Simulation summary

When ordered RuAl1.75In1.25 (space group Cm) is calculated with optB88-vdW (remark: doubtful: it includes the strain energy of another functional's geometry), the energy relative to the composition-weighted average of RuIn3 and RuAl3 in their P42/mnm forms is 57.55 meV per atom.